{"formula": "uncovered monoclinic ZrO2 (001)", "case": "etch step PF3(g) → F (on 2 Zr) + PF2 (on 1 O and 1 Zr), with the surface's Zr-O parted (PF3 breaking its P-F bond), simulation cell with a 1.07 nm² cross-section parallel to the surface", "xc": "r²SCAN+rVV10", "remark": "the surface is metastable, as it has a lower form", "Bader charge of the reacting Zr atom at the transition state [e]": 2.66, "Bader charge of the reacting O atom at the transition state [e]": -1.30, "Bader charge of the reacting P atom at the transition state [e]": 2.29, "Bader charge of the reacting F atom at the transition state [e]": -0.81}